transition-state theory on HSE06-D3(BJ)//r²SCAN+rVV10 gives the reaction O-H* + MoCl5 → O-MoCl4* + HCl at a full inhibitor layer of CF3COOH (bound by CF3COOH + OH* → C2O2F3* + H2O; 3.4 per nm²), less one molecule per cell, on amorphous SiO2 with 4.1 OH per nm² (1.45 nm² cell, gas at 10 Pa) (remark: not checked against measurements; one patch of a glass that a learned potential made; the slab has a lower form; with estimated vibrations) a log10(r_net / s⁻¹) per site at 250 °C, competing reactions neglected of -4.5, a log10(r_net / s⁻¹) per site at 400 °C, competing reactions neglected of -3.7 and a log10(r_net / s⁻¹) per site at 550 °C, competing reactions neglected of -3.2.
transition-state theory on HSE06-D3(BJ)//r²SCAN+rVV10 predicts that the reaction Ru(C6H6)(chd) → Ru(C6H6)* + chd (Ru(C6H6)(chd) = (benzene)(1,3-cyclohexadiene)ruthenium) at a full inhibitor layer of acetic acid (bound by AcOH + NH2* → C2H3O2* + NH3; 4.3 per nm²), less one molecule per cell, on amorphous Si3N4 with 4.3 NH2 and 4.3 NH per 100 Å² of surface (lateral cell area 1.16 nm², under 10 Pa of gas) (remark: not checked against measurements; from a constrained structure, not a true saddle; its edge-sharing tetrahedra may be unusually reactive; one patch of a glass that a learned potential made; the constraint may raise the top; the slab has a lower form; with estimated vibrations) has a log10(r_net / s⁻¹) per site at 150 °C, competing reactions neglected of -33.1, a log10(r_net / s⁻¹) per site at 250 °C, competing reactions neglected of -26.9 and a log10(r_net / s⁻¹) per site at 350 °C, competing reactions neglected of -22.7.